First-principles data

r²SCAN gives orthorhombic BaNi2P4 (Fddd) a formation energy of -0.7 eV/atom.

the study of doping limits (r2SCAN+rVV10, against HSE06's band edges) predicts that monoclinic InGa5Se4S2 (Cm) has a p-type doping limit above the valence-band top of -0.44 eV, a n-type doping limit below the conduction-band bottom of 0.03 eV and a higher doping limit of 0.03 eV.

r²SCAN predicts that tetragonal BaRu2Sb2 (I4/mmm) has a shear modulus of 36 GPa and a Young's modulus of 90 GPa.

r²SCAN gives a neutral Se vacancy (VSe) in cubic BaPdSe (P2_13) a change of the net moment by a vacancy of 0.00 μB.